{"formula": "Ge(OAc)⁻ (rearranged structure) + OAc product channel of electron attachment to Ge(OAc)2 in the gas phase", "xc": "r2SCAN-D4//ωB97X-D3(BJ)", "remark": "not checked against measurements", "thermochemical threshold energy at 0 K [eV]": 3.04}